formula  space group  theory  result
BaRhPdSb2  P4/nmm  r2SCAN meta-GGA  electron occupation of the 5p subshell per barium atom 6.0; Ba 5p-band center vs. E<sub>F</sub> (occupied states) -13.30 eV; electron occupation of the 4d subshell per rhodium atom 8.5; Rh 4d-band center vs. E<sub>F</sub> (occupied states) -2.41 eV; electron occupation of the 4d subshell per palladium atom 9.4; Pd 4d-band center vs. E<sub>F</sub> (occupied states) -2.97 eV
Ba-Ni-Ga compound BaNi<sub>6</sub>Ga<sub>12</sub>  R-3m  r2SCAN meta-GGA  electron occupation of the 5p subshell per barium atom 5.9; Ba 5p-band center vs. E<sub>F</sub> (occupied states) -14.02 eV; electron occupation of the 3d subshell per nickel atom 8.9; Ni 3d-band center vs. E<sub>F</sub> (occupied states) -2.46 eV; electron occupation of the 4s subshell per gallium atom 1.1; Ga 4s-band center vs. E<sub>F</sub> (occupied states) -6.81 eV
lithium iron plutonium oxide (Li<sub>2</sub>FePuO<sub>6</sub>)  R3  r2SCAN+U  electron occupation of the 3d subshell per iron atom 5.6; mean energy of the filled iron 3d states measured from the valence band edge -5.69 eV; electron occupation of the 6d subshell per plutonium atom 1.7; mean energy of the filled plutonium 6d states measured from the valence band edge -3.60 eV; electron occupation of the 5f subshell per plutonium atom 4.7; mean energy of the filled plutonium 5f states measured from the valence band edge -2.09 eV
gadolinium platinum silicide (GdPt<sub>2</sub>Si)  Pnma  r2SCAN meta-GGA  electron occupation of the 5d subshell per gadolinium atom 2.2; Gd 5d-band center vs. E<sub>F</sub> (occupied states) -3.35 eV; electron occupation of the 4f subshell per gadolinium atom 7.1; Gd 4f-band center vs. E<sub>F</sub> (occupied states) -5.21 eV; electron occupation of the 5d subshell per platinum atom 9.0; Pt 5d-band center vs. E<sub>F</sub> (occupied states) -3.89 eV
platinum iridium telluride (PtIrTe<sub>3</sub>)  R-3m  r2SCAN+rVV10  electron occupation of the 5d subshell per platinum atom 8.9; Pt 5d-band center vs. E<sub>F</sub> (occupied states) -3.45 eV; electron occupation of the 5d subshell per iridium atom 8.1; Ir 5d-band center vs. E<sub>F</sub> (occupied states) -2.71 eV; electron occupation of the 5s subshell per tellurium atom 1.9; Te 5s-band center vs. E<sub>F</sub> (occupied states) -11.64 eV
Ni-Rh-Cu compound Ni<sub>5</sub>Rh<sub>4</sub>Cu  C2/m  r2SCAN meta-GGA  electron occupation of the 3d subshell per nickel atom 8.7; Ni 3d-band center vs. E<sub>F</sub> (occupied states) -2.22 eV; electron occupation of the 4d subshell per rhodium atom 8.3; Rh 4d-band center vs. E<sub>F</sub> (occupied states) -2.95 eV; electron occupation of the 3d subshell per copper atom 9.7; Cu 3d-band center vs. E<sub>F</sub> (occupied states) -2.93 eV
Ge<sub>2</sub>SbSc<sub>6</sub>Te<sub>3</sub>  C2/m  r2SCAN meta-GGA  electron occupation of the 5p subshell per tellurium atom 4.7; Te 5p-band center vs. E<sub>F</sub> (occupied states) -3.87 eV
lanthanum iridium germanide (LaIrGe<sub>2</sub>)  Cmcm  r2SCAN meta-GGA  electron occupation of the 5d subshell per lanthanum atom 2.1; La 5d-band center vs. E<sub>F</sub> (occupied states) -2.61 eV; electron occupation of the 4f subshell per lanthanum atom 0.2; La 4f-band center vs. E<sub>F</sub> (occupied states) -1.81 eV; electron occupation of the 5d subshell per iridium atom 8.1; Ir 5d-band center vs. E<sub>F</sub> (occupied states) -2.94 eV
Mg-Nb-Ir compound MgNb<sub>4</sub>Ir<sub>5</sub>  P4/mmm  r2SCAN meta-GGA  electron occupation of the 4d subshell per niobium atom 4.1; Nb 4d-band center vs. E<sub>F</sub> (occupied states) -2.84 eV; electron occupation of the 5d subshell per iridium atom 8.0; Ir 5d-band center vs. E<sub>F</sub> (occupied states) -3.13 eV
aluminum vanadium chloride (Al<sub>2</sub>VCl<sub>8</sub>)  C2/c  r2SCAN+U+rVV10  electron occupation of the 3p subshell per aluminum atom 1.5; electron occupation of the 3d subshell per vanadium atom 3.6; mean energy of the filled vanadium 3d states measured from the valence band edge -0.77 eV; electron occupation of the 3p subshell per chlorine atom 5.4; mean energy of the filled chlorine 3p states measured from the valence band edge -3.35 eV
Ce8CoS17  C2/m  r2SCAN meta-GGA  electron occupation of the 5d subshell per cerium atom 2.1; electron occupation of the 4f subshell per cerium atom 1.0; mean energy of the filled cerium 4f states measured from the valence band edge -1.45 eV; electron occupation of the 3d subshell per cobalt atom 7.6; mean energy of the filled cobalt 3d states measured from the valence band edge -2.06 eV; electron occupation of the 3p subshell per sulfur atom 4.4
P<sub>2</sub>S<sub>8</sub>Zn<sub>3</sub>  P-4n2  r2SCAN meta-GGA  electron occupation of the 3d subshell per zinc atom 10; mean energy of the filled zinc 3d states measured from the valence band edge -6.44 eV; electron occupation of the 3p subshell per phosphorus atom 2.8; electron occupation of the 3p subshell per sulfur atom 4.7; mean energy of the filled sulfur 3p states measured from the valence band edge -2.67 eV
C<sub>10</sub>H<sub>12</sub>As<sub>2</sub>Cl<sub>4</sub>O<sub>2</sub>S<sub>2</sub>  P2<sub>1</sub>/c  r2SCAN+rVV10  electron occupation of the 2p subshell per carbon atom 2.8; mean energy of the filled carbon 2p states measured from the valence band edge -5.46 eV; electron occupation of the 1s subshell per hydrogen atom 0.7; mean energy of the filled hydrogen 1s states measured from the valence band edge -5.75 eV; electron occupation of the 4s subshell per arsenic atom 1.8; mean energy of the filled arsenic 4s states measured from the valence band edge -10.33 eV
Ge<sub>3</sub>SiTi<sub>2</sub>  C222<sub>1</sub>  r2SCAN meta-GGA  electron occupation of the 3p subshell per silicon atom 2.7; Si 3p-band center vs. E<sub>F</sub> (occupied states) -3.78 eV
Br<sub>3</sub>ClZn<sub>2</sub>  Pmm2  r2SCAN+rVV10  electron occupation of the 3d subshell per zinc atom 10; mean energy of the filled zinc 3d states measured from the valence band edge -5.69 eV; electron occupation of the 4p subshell per bromine atom 5.6; mean energy of the filled bromine 4p states measured from the valence band edge -1.75 eV; electron occupation of the 3p subshell per chlorine atom 5.6; mean energy of the filled chlorine 3p states measured from the valence band edge -2.40 eV
BLaNRu  P4/nmm  r2SCAN meta-GGA  electron occupation of the 5d subshell per lanthanum atom 1.6; La 5d-band center vs. E<sub>F</sub> (occupied states) -3.29 eV; electron occupation of the 4f subshell per lanthanum atom 0.2; La 4f-band center vs. E<sub>F</sub> (occupied states) -2.46 eV; electron occupation of the 4d subshell per ruthenium atom 7.2; Ru 4d-band center vs. E<sub>F</sub> (occupied states) -2.52 eV
Mn3C2  R-3c  r2SCAN meta-GGA  electron occupation of the 3d subshell per manganese atom 5.6; Mn 3d-band center vs. E<sub>F</sub> (occupied states) -2.81 eV; electron occupation of the 2p subshell per carbon atom 3.4; C 2p-band center vs. E<sub>F</sub> (occupied states) -5.25 eV
sodium iron arsenide (NaFeAs)  P4/nmm  r2SCAN meta-GGA  electron occupation of the 3d subshell per iron atom 6.7; mean energy of the filled iron 3d states measured from the valence band edge -2.97 eV; electron occupation of the 4s subshell per arsenic atom 1.7; mean energy of the filled arsenic 4s states measured from the valence band edge -11.33 eV; electron occupation of the 4p subshell per arsenic atom 4.4; mean energy of the filled arsenic 4p states measured from the valence band edge -3.21 eV
Mn-Pd-Bi compound MnPd<sub>14</sub>Bi  P4/mmm  r2SCAN meta-GGA  electron occupation of the 3d subshell per manganese atom 5.4; Mn 3d-band center vs. E<sub>F</sub> (occupied states) -2.99 eV; electron occupation of the 4d subshell per palladium atom 9.3; Pd 4d-band center vs. E<sub>F</sub> (occupied states) -2.50 eV; electron occupation of the 6s subshell per bismuth atom 1.6; Bi 6s-band center vs. E<sub>F</sub> (occupied states) -11.68 eV
C16H10Fe4O12S4  P-1  r2SCAN+rVV10  electron occupation of the 2p subshell per oxygen atom 4.4; mean energy of the filled oxygen 2p states measured from the valence band edge -6.32 eV; electron occupation of the 3p subshell per sulfur atom 4.1; mean energy of the filled sulfur 3p states measured from the valence band edge -3.00 eV
Cr<sub>2</sub>S<sub>2</sub>Se<sub>2</sub>Zn  F-43m  r2SCAN meta-GGA  electron occupation of the 3d subshell per zinc atom 10; mean energy of the filled zinc 3d states measured from the valence band edge -6.84 eV; electron occupation of the 3d subshell per chromium atom 4.7; mean energy of the filled chromium 3d states measured from the valence band edge -2.12 eV; electron occupation of the 4p subshell per selenium atom 4.7; mean energy of the filled selenium 4p states measured from the valence band edge -2.77 eV
yttrium rhodium germanide (YRhGe)  P-62m  r2SCAN meta-GGA  electron occupation of the 4p subshell per germanium atom 3.0; Ge 4p-band center vs. E<sub>F</sub> (occupied states) -2.75 eV
yttrium rhodium hydride (YRhH<sub>3</sub>)  Cmcm  r2SCAN meta-GGA  electron occupation of the 4d subshell per yttrium atom 2.0; Y 4d-band center vs. E<sub>F</sub> (occupied states) -4.01 eV; electron occupation of the 4d subshell per rhodium atom 8.3; Rh 4d-band center vs. E<sub>F</sub> (occupied states) -3.25 eV; electron occupation of the 1s subshell per hydrogen atom 1.1; H 1s-band center vs. E<sub>F</sub> (occupied states) -6.19 eV
hafnium zirconium germanide (Hf<sub>3</sub>Zr<sub>2</sub>Ge<sub>3</sub>)  P6<sub>3</sub>/mcm  r2SCAN meta-GGA  electron occupation of the 5d subshell per hafnium atom 3.0; Hf 5d-band center vs. E<sub>F</sub> (occupied states) -2.14 eV; electron occupation of the 4d subshell per zirconium atom 3.2; Zr 4d-band center vs. E<sub>F</sub> (occupied states) -2.11 eV; electron occupation of the 4s subshell per germanium atom 1.3; Ge 4s-band center vs. E<sub>F</sub> (occupied states) -9.27 eV
iron vanadium sulfide (FeV<sub>2</sub>S<sub>4</sub>)  P1  r2SCAN meta-GGA  electron occupation of the 3d subshell per iron atom 6.3; mean energy of the filled iron 3d states measured from the valence band edge -3.97 eV; electron occupation of the 3d subshell per vanadium atom 3.7; mean energy of the filled vanadium 3d states measured from the valence band edge -2.24 eV; electron occupation of the 3p subshell per sulfur atom 4.7; mean energy of the filled sulfur 3p states measured from the valence band edge -3.94 eV
MgO<sub>24</sub>Rh<sub>3</sub>S<sub>6</sub>  R3  r2SCAN meta-GGA  electron occupation of the 4d subshell per rhodium atom 7.1; Rh 4d-band center vs. E<sub>F</sub> (occupied states) -2.37 eV; electron occupation of the 3p subshell per sulfur atom 1.2; S 3p-band center vs. E<sub>F</sub> (occupied states) -7.26 eV; electron occupation of the 2p subshell per oxygen atom 4.8; O 2p-band center vs. E<sub>F</sub> (occupied states) -4.10 eV
TlLa5Te4  I4/m  r2SCAN+rVV10  electron occupation of the 6s subshell per thallium atom 1.3; Tl 6s-band center vs. E<sub>F</sub> (occupied states) -6.55 eV; electron occupation of the 6p subshell per thallium atom 2.3; Tl 6p-band center vs. E<sub>F</sub> (occupied states) -0.92 eV; electron occupation of the 5d subshell per lanthanum atom 2.1; electron occupation of the 4f subshell per lanthanum atom 0.2
yttrium scandium carbide (Y<sub>12</sub>ScC<sub>7</sub>)  R-3  r2SCAN meta-GGA  electron occupation of the 4d subshell per yttrium atom 1.9; electron occupation of the 3d subshell per scandium atom 1.5; electron occupation of the 2p subshell per carbon atom 3.4; C 2p-band center vs. E<sub>F</sub> (occupied states) -1.81 eV
Ni-Zn-Ga compound Ni<sub>2</sub>ZnGa<sub>2</sub>  P4/mbm  r2SCAN meta-GGA  electron occupation of the 4p subshell per gallium atom 2.6; Ga 4p-band center vs. E<sub>F</sub> (occupied states) -4.34 eV
scandium magnesium gallium nitride (Sc<sub>2</sub>MgGaN)  P4/mmm  r2SCAN meta-GGA  electron occupation of the 2p subshell per nitrogen atom 4.5; N 2p-band center vs. E<sub>F</sub> (occupied states) -4.34 eV
K2CaHgF6  P21/c  r2SCAN meta-GGA  electron occupation of the 3p subshell per potassium atom 6.0; mean energy of the filled potassium 3p states measured from the valence band edge -10.38 eV; electron occupation of the 5d subshell per mercury atom 9.9; mean energy of the filled mercury 5d states measured from the valence band edge -3.45 eV; electron occupation of the 2p subshell per fluorine atom 5.8; mean energy of the filled fluorine 2p states measured from the valence band edge -1.77 eV
Nb2RuIr  P4/mmm  r2SCAN meta-GGA  electron occupation of the 4d subshell per niobium atom 4.1; Nb 4d-band center vs. E<sub>F</sub> (occupied states) -2.77 eV; electron occupation of the 4d subshell per ruthenium atom 7.3; Ru 4d-band center vs. E<sub>F</sub> (occupied states) -2.62 eV; electron occupation of the 5d subshell per iridium atom 7.9; Ir 5d-band center vs. E<sub>F</sub> (occupied states) -3.37 eV